Al₃BC (space group P6₃cm, No. 185) by DFT (r2SCAN) => bulk modulus 152 GPa
Sr₂FeO₃ (space group Immm, No. 71) by DFT (r2SCAN) => bulk modulus 105 GPa